Calculated properties

r2SCAN ΔSCF on r2SCAN+rVV10 geometries gives a surface Co atom (bonded to H and 9 Co, and to 2 B of the adsorbate; level with the adsorbate-free surface's top heavy atom) beside reacted B2H6 (split into B2H5 (on Co) and H (on Co)) on bare (0001)-oriented cobalt surface (coverage 1.19 per nm²) (remark: its lab check passed, but had no case like this; other products may be lower; about the mean of a spin-split line) a core-level Co 2p3/2 binding-energy shift (relative to the substrate's own line) of 0.12 eV, an initial-state part of the Co 2p3/2 shift (relative to the substrate's own line) of -0.01 eV and a final-state (screening) part of the Co 2p3/2 shift (relative to the substrate's own line) of 0.13 eV. HSE06 ΔSCF on r2SCAN geometries gives an O atom (neighbours Ga at 1.90 Å (which has 6 O), Zn at 2.02 Å (4 O), In at 2.12 Å (5 O), In at 2.29 Å (6 O)) in amorphous In-Ga-Zn-O (In:Ga:Zn = 2:1:1) (defect-free, quenched sample 3) (remark: not checked against measurements; a learned potential made the glass) a core-level O 1s binding-energy shift (relative to its element's mean in the defect-free film) of 0.16 eV. transition-state theory on optB88-vdW//r2SCAN+rVV10 gives the reaction Ru(C6H6)(chd) → Ru(C6H6)* + chd (Ru(C6H6)(chd) = (benzene)(1,3-cyclohexadiene)ruthenium) on amorphous HfO2 with 6.7 OH/nm² (1.19 nm² cell, gas at 10 Pa) (remark: r2SCAN+rVV10 missed its lab check on sticking probabilities; a higher saddle may lie on the way; a lower path may exist; a structure isn't fully relaxed; crowded by its periodic images; one patch of a glass that a learned potential made; the saddle covers only part of the step; the saddle may be that of another motion; with estimated vibrations) a log10 of the rate constant of the reaction from the adsorbed state in s⁻¹ (250 °C) of -14.3. LAK on r2SCAN geometries gives an In atom (bonded to 5 O; 3.25 Å from the defect) at an O vacancy (charge 0; the missing O was bonded to 2 In and 2 Zn; nearest metals Zn at 1.7 Å, In at 1.8 Å, In at 2.0 Å, Zn at 2.4 Å and Zn at 3.1 Å) in amorphous In-Ga-Zn-O (In:Ga:Zn = 5:1:6) (remark: such values missed their lab check, which had only other elements; a learned potential made the glass) a quadrupole coupling C_Q of ¹¹⁵In of -152 MHz. HSE06-D3(BJ)//r2SCAN+rVV10 gives the reaction SiHCl3 → SiHCl2* + Cl* (opening one of the surface's Si-Si bonds) on Si(100)-(2×1):H with one H per dimer atom (1.18 nm² cell) (remark: not checked against measurements) a reaction energy (from the separated reactants to the adsorbed products) of -0.23 eV. PBEsol + transition-state theory with r2SCAN vibrations gives V_Zr–V_Si complex in zirconium disilicide in Cmcm (remark: the same calculation in r2SCAN missed its lab check on diffusion in compounds; a lower path may exist) a log10 of the defect's own diffusion coefficient in cm²/s at 300 °C (along a) of -20.6. RPBE//r2SCAN+rVV10 predicts that the reaction MoO2Cl2 → MoO2Cl* + Cl* (dissociative adsorption) on bare Ti(0001) facet (1.19 nm² cell) (remark: r2SCAN+rVV10 missed its lab check on barriers; a higher saddle may lie on the way; a lower path may exist; its electronic state is in doubt; other bonds change too; r2SCAN+rVV10's magnetism here may be an artefact; the saddle covers only a later part of the step) has an activation barrier (from the start of the path) of 0.03 eV, a transition-state energy (relative to the separated reactants) of -6.83 eV and a reverse barrier of 0.27 eV. HSE06 on r2SCAN geometries predicts that an In atom (bonded to 5 O; 3.55 Å from the defect) at interstitial H (charge -1; as H on metal; nearest metals Ga at 1.8 Å, In at 2.0 Å, In at 2.7 Å, In at 3.1 Å and In at 3.4 Å) in a-In-Ga-O (cation ratio In:Ga = 1:1) (remark: such values missed their lab check, which had only other elements; a learned potential made the glass; usually not the lowest form at this charge; includes a lasting rearrangement of the glass) has a quadrupole coupling C_Q of ¹¹⁵In of -228 MHz. ωB97M-V//r2SCAN+rVV10 predicts that the reaction Ti(hfac)* + 3 F* → Ti vacancy + TiF3(hfac)(g) at a top Ti atom (originally bonded to 4 O and 2 F) on fluorinated anatase TiO2(101), with 10.3 F per nm² (1.16 nm² cell) (remark: not checked against measurements) has a desorption energy of the etch product of 3.55 eV. PBEsol on rescaled r2SCAN geometries predicts that a free-standing 1.21 nm diameter [110] nanowire of TiN in Fm-3m (36 atoms per repeat, as Ti18N18) has a density of states at the Fermi level of 0.382 states/(eV atom). r2SCAN with a full core hole predicts that an O atom (neighbours In at 2.06 Å (which has 5 O), In at 2.07 Å (6 O), In at 2.10 Å (6 O)) in amorphous In-Ga oxide (In:Ga = 3:1) (defect-free, quenched sample 4, 1 eV broadening, energy scale calibrated to ZnO's measured peak) (remark: not checked against measurements; a learned potential made the glass) has a peak cross-section of the O K-edge absorption (1st of 2 peaks) of 1.03 Mb and a peak cross-section of the O K-edge absorption (2nd of 2 peaks) of 0.92 Mb. LAK on r2SCAN geometries predicts that a Ga atom (neighbours O at 1.81, 1.84 and 1.84 Å; H at 1.65 Å; nearest metal In at 2.97 Å; 1.65 Å from the defect) at an O vacancy holding one H (charge +1; as H on metal; the missing O was bonded to 1 Ga and 3 Zn; nearest metals Ga at 1.7 Å, Zn at 2.0 Å, Zn at 2.3 Å, Zn at 2.6 Å and Ga at 3.8 Å) in low-density amorphous InGaZnO4 (4.75 g/cm³) (remark: such values missed their lab check; a learned potential made the glass) has a quadrupole coupling C_Q of ⁷¹Ga of 15.6 MHz and a field-gradient asymmetry η of 0.44. harmonic transition-state theory on r2SCAN+rVV10//rev-vdW-DF2 gives the decomposition of surface-bound CH3 to surface-bound CH2 and hydrogen adatom on Cu(111) (remark: the same calculation in rev-vdW-DF2 missed its lab check on barriers) a log10 of the forward rate constant in s⁻¹ (200 °C) of -0.8, a log10 of the forward rate constant in s⁻¹ (300 °C) of 1.5, a log10 of the forward rate constant in s⁻¹ (400 °C) of 3.2 and a log10 of the backward rate constant in s⁻¹ (300 °C, per site at unit coverages) of 6.7. LDA predicts that cation-deficient wurtzite ZnO with 2.08% of cation sites vacant to compensate La on 4.17% of cation sites (stress-free, one quasi-random Zn45La2O48 cell, single domain) (remark: the same calculation in r2SCAN+rVV10 missed its lab check) has a piezoelectric constant d33 of 13.3 pm/V, a piezoelectric constant d31 of -6.1 pm/V, a piezoelectric constant d15 of -12.1 pm/V and a piezoelectric constant d33,f of a clamped film (along c) of 7.27 pm/V. PBE0-D3(BJ)//ωB97X-D3(BJ) predicts that the gas-phase DEA channel HfF2(OH)2 + e⁻ → HfF2(OH) + OH⁻ (remark: not checked against measurements) has a thermochemical threshold energy at 0 K of 3.99 eV. ωB97M-V/SMD//B3LYP-D4 predicts that the first transition state in the aqueous cleavage of the Zr-O bond of Zr(OH)2F-OZr(OH)3 (a cluster model of ZrO2) by HCl (3 further explicit waters, etchant at 1 mol/L, its parts already together, a path on which the metal first binds the new group; at this point: Zr-Cl forms) has a Zr-O Wiberg bond order (bond to the leaving group) of 0.51, an intrinsic atomic orbital charge on the central Zr of 1.85 e, an intrinsic atomic orbital charge on the leaving O of -0.82 e and a Zr-Cl Wiberg bond order (forming bond) of 0.14. ωB97M-V/C-PCM//B3LYP-D4 gives the scission of the Si-N bond of Si(OH)3-N(SiH3)2 (a Si3N4 model cluster) by NH2O⁻ in aqueous solution (3 further explicit waters, etchant at 1 mol/L, associative path) (remark: this method missed its lab check) a Gibbs energy of the reactant complex relative to the separated reactants (25 °C) of -39.7 kJ/mol, a Gibbs energy of the first transition state relative to the separated reactants (Si-O forms, 25 °C) of 10.5 kJ/mol, a Gibbs energy of the intermediate relative to the separated reactants (adduct, 25 °C) of -12.1 kJ/mol, a Gibbs energy of the second transition state relative to the separated reactants (Si-N breaks, 25 °C) of 35.1 kJ/mol and a Gibbs energy of the product complex relative to the separated reactants (25 °C) of -44.0 kJ/mol. LAK on r2SCAN geometries predicts that a Ga atom (bonded to 4 O; 3.00 Å from the defect) at interstitial H (charge -1; as H on metal; nearest metals Zn at 1.6 Å, Zn at 1.9 Å, Ga at 2.2 Å, Ga at 3.0 Å and Ga at 3.1 Å) in a-Ga-Zn-O (cation ratio Ga:Zn = 1:1) (remark: such values missed their lab check; a learned potential made the glass; usually not the lowest form at this charge; the sign means little, as η is near 1) has a quadrupole coupling C_Q of ⁷¹Ga of 12.9 MHz. rev-vdW-DF2//r2SCAN+rVV10 gives MoO2Cl2 adsorbed on a full inhibitor layer of tris(dimethylamino)(methyl)silane (bound by SiMe(NMe2)3 + H* → SiC5H15N2* + C2H7N; 1.8 per nm²) on amorphous Al2O3 with 7.2 OH/nm² (1.11 nm² cell) (remark: not checked against measurements; one patch of a glass that a learned potential made; the slab has a lower form) a molecular adsorption energy (negative if bound) of -1.04 eV. transition-state theory on HSE06-D3(BJ)//r2SCAN+rVV10 predicts that the reaction O-H* + HfCl4 → O-HfCl3* + HCl at a full inhibitor layer of methanesulfonic acid (bound by MeSO3H + OH* → CH3SO3* + H2O; 3.4 per nm²) on amorphous SiO2 with 4.1 OH/nm² (1.45 nm² cell, gas at 10 Pa) (remark: not checked against measurements; one patch of a glass that a learned potential made; the slab has a lower form; with estimated vibrations) has a log10 of the net rate per site in s⁻¹, ignoring competing reactions (150 °C) of -7.9, a log10 of the net rate per site in s⁻¹, ignoring competing reactions (250 °C) of -5.4 and a log10 of the net rate per site in s⁻¹, ignoring competing reactions (350 °C) of -4.6. harmonic transition-state theory on optB88-vdW//rev-vdW-DF2 predicts that the reaction AlClF2* → AlF2* + Cl* on Al/Rh-terminated RhAl(110) (remark: the same calculation in rev-vdW-DF2 missed its lab check on barriers) has a log10 of the forward rate constant in s⁻¹ (200 °C) of 10.3, a log10 of the forward rate constant in s⁻¹ (300 °C) of 10.7, a log10 of the forward rate constant in s⁻¹ (400 °C) of 10.9, a log10 of the backward rate constant in s⁻¹ (300 °C, per site at unit coverages) of 9.9 and a log10 of the reaction probability per collision from the gas (300 °C) of 0.0. HSE06+rVV10 on r2SCAN+rVV10 geometries predicts that one Sc atom on free-standing pristine monolayer 1T-PtSe2 (remark: the same calculation in r2SCAN+rVV10 missed its lab check; may not be converged) has an energy relative to the free atom (at the transition state for passing through) of -3.87 eV. LDA on r2SCAN+rVV10 geometries gives Al in place of Zn at the 180° domain wall on (10-10) in wurtzite ZnO (the zigzag inversion boundary IDB*, charge +1, one defect per 201 Å² of wall, wall moving held flat) (remark: not checked against measurements; uncorrected for its images' field, which can attract the wall) a barrier for the wall to step through the defect (easier direction) of 2.794 eV, a barrier for the wall to step through the defect (harder direction) of 2.948 eV, a highest overall climb for the wall to pass the defect (easier direction) of 3.218 eV and a highest overall climb for the wall to pass the defect (harder direction) of 3.221 eV. PBEsol gives Co at the Σ7 (321)[-111] symmetric tilt grain boundary in fcc Rh (substituting for Rh, 1.23 solute atoms per nm²) a magnetic moment of the Co solute of 1.47 μB. r2SCAN with HSE06 band edges predicts that F at the S position (FS) in zinc-blende cadmium sulfide in F-43m (with the pure elements as reservoirs) (remark: not checked against measurements) has a formation energy with Fermi level in mid gap of -1.78 eV and a most stable charge with Fermi level in mid gap of 1 e. r2SCAN+rVV10 predicts that bis(ethylcyclopentadienyl)ruthenium adsorbed on a full inhibitor layer of diethyl sulfide (bound by Et2S → C2H5S* + C2H5*; 2.5 per nm²), less one molecule per cell, on Ru (0001), bare (1.57 nm² cell) (remark: the inhibitors move aside, over an unknown barrier) has a shortest distance from the molecule's C to the surface's Ru of 2.24 Å, a shortest distance from the molecule's Ru to the surface's Ru of 2.70 Å, a shortest distance from the molecule's Ru to an inhibitor's S of 2.35 Å, a height of the precursor's Ru above the undisturbed layer's top heavy atom of -1.6 Å and a net Bader charge of the adsorbed molecule of -0.24 e. r²SCAN gives an O atom (bonded to 4 In; 3.33 Å from the defect) at interstitial H (charge +1; as a hydroxyl; nearest metals In at 2.6 Å, Zn at 2.6 Å, In at 2.7 Å, In at 2.9 Å and In at 3.0 Å) in a-In-Zn-O (cation ratio In:Zn = 1:1) (remark: such values missed their lab check; a learned potential made the glass; includes a lasting rearrangement of the glass) a quadrupole coupling C_Q of ¹⁷O of -1.57 MHz and a field-gradient asymmetry η of 0.74. r2SCAN+rVV10 gives wurtzite GaN with Mg on 8.33% of the cation sites and Sn on 8.33% of the cation sites (stress-free, one quasi-random Ga40Mg4Sn4N48 cell) (remark: not checked against measurements) a lattice constant a of 3.218 Å and a lattice constant c of 5.221 Å. ωB97M-V//ωB97X-D3(BJ) gives the gas-phase dissociation InMe2(CH2SiMe3) → InMe(CH2SiMe3) + CH3 (remark: not checked against measurements) a bond dissociation energy at 0 K of 2.74 eV. LC-ωPBE + transition-state theory with a kT/h prefactor gives a near-interfacial As-centered dangling bond (back-bond atoms: 2 Ga) in Al2O3-covered, As-terminated GaAs(001) (0.7 Å into the GaAs from interface 1, the upper As-terminated (001) face of GaAs against Al2O3, total charge 0, reaction: As• + H2 → As-H + H) (remark: one path at one site in one model; a route with other bond changes is lower; the released atom ends up bonded, not free; not checked against measurements) a log10 of the zero-point-corrected forward rate per second (at 125 °C) of 6.3 and a log10 of the zero-point-corrected forward rate per second (at 400 °C) of 9.2. PBEsol + Boltzmann transport with a constant mean free path predicts that Ru2Si in Pnma (r2SCAN structure, axes b < a < c) (remark: the same calculation in r2SCAN missed its lab check) has an apparent carrier density from the size of the mean Hall coefficient at 295 K of 6.55 ×10²² cm⁻³ and a Hall mobility at 295 K per nm of mean free path of 0.769 cm²/(V s). PBEsol on r2SCAN geometries predicts that an extra Zn atom in ordinary-density amorphous SiO2 built by bond switching (charge +2, Fermi level at mid-gap, mean over cells' lowest sites) (remark: not checked against measurements; the glass is a bond-switching model) has a solution energy (against bulk Zn) of 3.00 eV and a solution energy (against a free Zn atom) of 1.41 eV.